DFT results

| Formula | Space group | Method | Remark | Formation energy [eV/atom] |
|---|---|---|---|---|
| CdZnS2 | P-4m2 | PBE | doubtful: it includes the strain energy of another functional's geometry | -0.72 |